* gas-phase reaction Ru(CO)4(OH2) → Ru(CO)4 + H2O: a collision-limit estimate on r²SCAN-D4//PBE0-D3(BJ) (remark: not checked against measurements) upper bound on log10(k∞/s⁻¹) at 200 °C 13.0
* gas-phase reaction [Y(OMe)3]2 → 2 Y(OMe)3: a collision-limit estimate on r²SCAN-D4//PBE0-D3(BJ) (remark: not checked against measurements) upper bound on log10(k∞/s⁻¹) at 200 °C -7.5, upper bound on log10(k∞/s⁻¹) at 300 °C -2.7, upper bound on log10(k∞/s⁻¹) at 400 °C 0.6
* gas-phase reaction LaCp2I → LaCp2 + I: a collision-limit estimate on ωB97M(2)//PBE0-D3(BJ) (remark: not checked against measurements) upper bound on log10(k∞/s⁻¹) at 200 °C -27.1, upper bound on log10(k∞/s⁻¹) at 300 °C -19.4, upper bound on log10(k∞/s⁻¹) at 400 °C -14.0
* gas-phase reaction Pt(C5Me5)Me3 → PtMe3 + C5Me5: a collision-limit estimate on ωB97M-V//PBE0-D3(BJ) (remark: not checked against measurements) upper bound on log10(k∞/s⁻¹) at 200 °C -13.9, upper bound on log10(k∞/s⁻¹) at 300 °C -7.9, upper bound on log10(k∞/s⁻¹) at 400 °C -3.7
* gas-phase reaction Sn(allyl)Me3 → SnMe3 + allyl: a collision-limit estimate on CCSD(T)//PBE0-D3(BJ) (remark: not checked against measurements; the program warned about an electronic state) upper bound on log10(k∞/s⁻¹) at 400 °C 0.4
* gas-phase reaction Ti(nPr)(OMe)3 → Ti(OMe)3 + nPr: a collision-limit estimate on ωB97M(2)//PBE0-D3(BJ) (remark: not checked against measurements) upper bound on log10(k∞/s⁻¹) at 200 °C -4.7, upper bound on log10(k∞/s⁻¹) at 300 °C -0.3, upper bound on log10(k∞/s⁻¹) at 400 °C 2.8
* gas-phase reaction TaCl4(Me-amd) → TaCl3(Me-amd) + Cl, Me-amd: N,N'-dimethylacetamidinato: a collision-limit estimate on r²SCAN-D4//PBE0-D3(BJ) (remark: not checked against measurements) upper bound on log10(k∞/s⁻¹) at 200 °C -25.1, upper bound on log10(k∞/s⁻¹) at 300 °C -17.7, upper bound on log10(k∞/s⁻¹) at 400 °C -12.6
* gas-phase reaction LaCp2(vinyl) → LaCp2 + vinyl: a collision-limit estimate on PBE0-D3(BJ) (remark: not checked against measurements) upper bound on log10(k∞/s⁻¹) at 200 °C -15.1, upper bound on log10(k∞/s⁻¹) at 300 °C -9.1, upper bound on log10(k∞/s⁻¹) at 400 °C -4.8
* the gas-phase reaction In(Me-amd)3 → In(Me-amd)2 + Me-amd, Me-amd: N,N'-dimethylacetamidinato: a collision-limit estimate on PBE0-D3(BJ) (remark: not checked against measurements) upper bound on log10(k∞/s⁻¹) at 200 °C -13.3, upper bound on log10(k∞/s⁻¹) at 300 °C -7.3, upper bound on log10(k∞/s⁻¹) at 400 °C -3.1
* gas-phase reaction LaCp2(OEt) → LaCp2 + OEt: a collision-limit estimate on ωB97M-V//PBE0-D3(BJ) (remark: not checked against measurements) upper bound on log10(k∞/s⁻¹) at 200 °C -33.1, upper bound on log10(k∞/s⁻¹) at 300 °C -23.9, upper bound on log10(k∞/s⁻¹) at 400 °C -17.4
* gas-phase reaction BMe2(SiCl3) → BMe2 + SiCl3: a collision-limit estimate on r²SCAN-D4//PBE0-D3(BJ) (remark: not checked against measurements) upper bound on log10(k∞/s⁻¹) at 200 °C -18.2, upper bound on log10(k∞/s⁻¹) at 300 °C -11.6, upper bound on log10(k∞/s⁻¹) at 400 °C -7.0
* gas-phase reaction Ag(hfac)(PH3) → Ag(hfac) + PH3, hfac: hexafluoroacetylacetonato: a collision-limit estimate on ωB97M(2)//PBE0-D3(BJ) (remark: not checked against measurements) upper bound on log10(k∞/s⁻¹) at 200 °C 3.6, upper bound on log10(k∞/s⁻¹) at 300 °C 6.0, upper bound on log10(k∞/s⁻¹) at 400 °C 7.6